{"compound": "Zr-Pt-Ga compound Zr₄PtGa₃", "space_group": "#25", "system": "neutral Va_Ga (site 2 of 3), 32-atom cell, μi = μi(pure element)", "method": "HSE06", "remark": "doubtful: it includes the strain energy of another functional's geometry", "energy of formation [eV]": 3.0}
{"compound": "Pt-Cu compound PtCu₅", "space_group": "#8", "system": "neutral Cu_Pt, Cu-rich case, periodic cell with 36 atoms", "method": "HSE06", "remark": "doubtful: it includes the strain energy of another functional's geometry", "energy of formation [eV]": -0.1}
{"compound": "BaCu₂P₂ (barium copper phosphide)", "space_group": "#129", "system": "neutral Va_Ba, 30-atom cell, μi = μi(pure element)", "method": "optPBE-vdW", "remark": "doubtful: it includes the strain energy of another functional's geometry", "energy of formation [eV]": 3.8}
{"compound": "HfVS₂Se₂", "space_group": "#8", "system": "neutral Hfᵢ, 36-atom cell, μi = μi(pure element)", "method": "MACE-MPA-0 (machine-learned potential)", "remark": "doubtful: it includes the strain energy of another functional's geometry", "energy of formation [eV]": -2.8}